compound	space group	functional	calculated direct gap E_g^dir [eV]
triclinic RbReO2Cl4	P1	DFT-HSE06	2.48
Cd5(BO3)3F	Cm	DFT-HSE06	3.46